[CCSD(T)//ωB97X-D3(BJ)] homogeneous gas-phase protolytic reaction between BBr3 and PH3 producing BBr2PH2 and HBr: enthalpy change of the reaction at 298 K = 45.0 kJ/mol
[PBE0-D3(BJ)//ωB97X-D3(BJ)] the gas-phase addition OsO4 + BCl3 → OsO3(BCl2O)Cl (remark: not checked against measurements): enthalpy change of the reaction at 298 K = 25.4 kJ/mol